First-principles data

## Gd$_{2}$RhPd$_{3}$Sn$_{2}$ [Pn-3m]
PBE results
largest atomic moment: 6.96 μB
magnetisation: 0.00 T
size of the spin polarisation at Fermi level: 0.0 %
lead of parallel spins over the best other order: -3 meV per magnetic atom

## Mg$_{2}$Ni$_{6}$B [Fm-3m]
r2SCAN results
largest atomic moment: 0.12 μB
magnetisation: 0.07 T
size of the spin polarisation at Fermi level: 77 %
lead of parallel spins over the best other order: 2 meV per magnetic atom